According to harmonic transition-state theory on RPBE//rev-vdW-DF2, the bond scission of adsorbed Mo(CH2CHCHCH2) that gives Mo(CH2CHCCH2)* and H* on molybdenum (110) (remark: a bond is so stretched that an adsorbate may be little more than its pieces) has a log10 of the reverse rate constant in s⁻¹ at 300 °C, per site at unit coverages of 4.8. At the rev-vdW-DF2 with HSE06 band edges level, a Mn-for-W substitution (MnW) in 2H-WS2 [#194] (each chemical potential set to the energy per atom of the pure element) (remark: not checked against measurements) shows a defect formation energy E^f for a mid-gap Fermi level of 1.59 eV and a most stable charge state with the Fermi level at midgap of 0.00 e. According to DD-RSH-CAM, Pt in an interstitial position (Pt_i) in 3C-SiC (remark: a lower state may be missing; spin-orbit coupling matters here, and is left out; less sure for a partly filled d or f shell; this method missed its lab check) has an E(+2/+1) - E_VBM of 0.98 eV, an E_CBM - E(+2/+1) of 1.46 eV, an E(+1/0) - E_VBM of 1.32 eV and an E_CBM - E(+1/0) of 1.12 eV. At the PBEsol on HSE06 geometries level, an O monovacancy (VO) in o-HfO2 [#29] (charge -1, spin 1/2, on the O site with 4 Hf at a mean 2.18 Å, about C1 symmetry, nucleus: Hf with 6 O at 2.08 to 2.40 Å, with the most spin) (remark: hardly checked against measurements for such a metal; the electron may be partly the host's own; the orbital term is left out, and may be large; the isotropic part lacks core polarization) shows an isotropic hyperfine coupling constant of ¹⁷⁷Hf of -0.72 MHz and a ¹⁷⁷Hf anisotropic hyperfine parameter b (A∥ = a + 2b) of 4.86 MHz.